r2SCAN meta-GGA run on zircon-type hafnium silicate, Ga_i, lowest-energy state along the hop path (remark: not checked against measurements) finished: lowest principal value of the elastic dipole (positive if it expands the crystal) (charge +1, Fermi level at the valence band top) = 7.2 eV, middle principal value of the elastic dipole (positive if it expands the crystal) (charge +1, Fermi level at the valence band top) = 17.8 eV, highest principal value of the elastic dipole (positive if it expands the crystal) (charge +1, Fermi level at the valence band top) = 24.1 eV
harmonic transition-state theory on RPBE//rev-vdW-DF2 run on reaction TiCp2* → Ti(cyclo[CCHCHCHCH])(Cp)* + H* on N/Ti-terminated TiN(100) finished: log10 of the forward rate constant in s⁻¹ (200 °C) = 6.7, log10 of the forward rate constant in s⁻¹ (300 °C) = 7.8, log10 of the forward rate constant in s⁻¹ (400 °C) = 8.5, log10 of the backward rate constant in s⁻¹ (300 °C, per site at unit coverages) = 7.9
transition-state theory on RPBE with r2SCAN+rVV10's prefactor run on single Ru adatom on Pd-substituted Cu(111) (Pd in 1/4 of the top layer) (remark: not checked against measurements; the added element's arrangement is assumed; only a scale, as the barrier is under 3 kT) finished: rate per path of hopping in the easiest direction (400 °C) = 9.3e+10 s⁻¹
r2SCAN-D4//PBE0-D3(BJ) run on gas-phase reaction NbF4(OH) → NbF4 + OH (remark: not checked against measurements) finished: bond dissociation enthalpy at 298 K = 429.0 kJ/mol
LAK on r2SCAN geometries run on a-InGaZnO4 (cooling rate 3 K/ps), O atom (bonded to 1 In, 2 Ga and 1 Zn at 1.86 to 2.23 Å), pristine, quenched model 7 (remark: such values missed their lab check; a learned potential made the glass; the sign means little, as η is near 1) finished: quadrupole coupling C_Q of ¹⁷O = 2.98 MHz
r2SCAN meta-GGA run on Cu atom dissolved interstitially in amorphous GeSe2, charge state q = +1, lowest-energy site per supercell, averaged over supercells (remark: a learned potential made the glass; the guest binds to a flaw of the glass in some cells) finished: Bader charge of Cu = 0.38 e, net spin moment = 0 μB
r2SCAN + T-matrix and Boltzmann transport run on zinc-blende BP [F-43m], O on P's site, charge -1, O relaxed off the site, no free-carrier scattering, 1e20 defects/cm³ (remark: this method missed its lab check on dopants that give free carriers) finished: mean phonon-defect scattering rate from the force-constant change alone (1.5 THz) = 0.18 ns⁻¹, mean phonon-defect scattering rate from the force-constant change alone (2 THz) = 0.66 ns⁻¹, mean phonon-defect scattering rate from the force-constant change alone (3 THz) = 5.4 ns⁻¹, mean phonon-defect scattering rate from the force-constant change alone (4 THz) = 75 ns⁻¹, mean phonon-defect scattering rate from the force-constant change alone (6 THz) = 130 ns⁻¹, mean phonon-defect scattering rate from the force-constant change alone (8 THz) = 120 ns⁻¹
r2SCAN-D4//ωB97X-D3(BJ) run on gas-phase ion-pair formation e⁻ + Hf(OiPr)2 → Hf(OiPr)⁺ + OiPr⁻ + e⁻ (remark: not checked against measurements) finished: thermochemical threshold energy at 0 K = 9.19 eV
r2SCAN+rVV10 run on a free-standing (001) film of 7 cation layers cut from monoclinic (P21/c) HfO2, bare (remark: not checked against measurements) finished: effective coordination number in cation layer 1 (counted from the surface, mean of both faces) = 4.9, effective coordination number in cation layer 2 (counted from the surface, mean of both faces) = 6.4, effective coordination number in cation layer 3 (counted from the surface, mean of both faces) = 6.6, effective coordination number in cation layer 4 (counted from the surface, mean of both faces) = 6.7
rev-vdW-DF2//r2SCAN+rVV10 run on Pt(111), with a quarter layer of O in fcc hollows (2×2), reaction RuCp2 → Ru(C5H5)* + C5H5* (dissociative adsorption), A = 1.07 nm² per surface cell (remark: not checked against measurements; its electronic state is in doubt) finished: adsorption energy before reaction (negative if bound) = -0.71 eV, reaction energy (from the separated reactants to the product) = -0.51 eV, reaction energy (from the separated reactants to the product, at the best site found) = -1.53 eV
RPBE on r2SCAN geometries run on Ta atom dissolved interstitially in amorphous Ta50N32O18, starting positions at the largest voids, after relaxation, mean over sites (remark: not checked against measurements; a learned potential made the glass) finished: solution energy (against bulk Ta) = 0.32 eV
ωB97M-V//ωB97X-D3(BJ) run on PtCl(CO)2 + CH3Cl abstraction channel of the gas-phase PtCl2(CO)2 + CH3 reaction finished: Eckart tunneling factor at the highest transition state (100 °C) = 1.2, Eckart tunneling factor at the highest transition state (200 °C) = 1.1, Eckart tunneling factor at the highest transition state (300 °C) = 1.1, Eckart tunneling factor at the highest transition state (400 °C) = 1.1
transition-state theory on RPBE with PBEsol's prefactor run on Ru monomer at a triangular-microfacet B step of Ru(0001) with every third edge atom replaced by Co (remark: the same calculation in r2SCAN+rVV10 missed its lab check on barriers; functionals disagree on its spin; the added element's arrangement is assumed) finished: rate per path of hopping along the step's foot (25 °C) = 770 s⁻¹, rate per path of hopping along the step's foot (100 °C) = 55000 s⁻¹, rate per path of hopping along the step's foot (250 °C) = 7.2e+06 s⁻¹, rate per path of hopping along the step's foot (400 °C) = 1.1e+08 s⁻¹
HSE06 hybrid DFT run on trigonal lithium niobate, In_Nb finished: distance from the In atom to its nearest neighbour, O (charge +1) = 2.01 Å, displacement of the In atom from the lattice site (charge +1) = 0.61 Å, distance from the In atom to its nearest neighbour, O (charge -2) = 2.08 Å, displacement of the In atom from the lattice site (charge -2) = 0.06 Å
HSE06 hybrid DFT run on Zn/Ge co-substituted wurtzite AlN with cation-site fractions of 4.17% Zn and 4.17% Ge, σ = 0, single SQS configuration, Al44Zn2Ge2N48 (remark: the same calculation in r2SCAN+rVV10 missed its lab check) finished: electromechanical coupling kt² = 6.3 %
r2SCAN with semicore states run on In-Ga-Zn oxide (amorphous, 2:1:1 metal atomic ratio), O atom (bonded to 1 In and 2 Zn at 1.89 to 2.07 Å), pristine, quenched model 7 (remark: such values missed their lab check; a learned potential made the glass) finished: quadrupole coupling C_Q of ¹⁷O = 2.75 MHz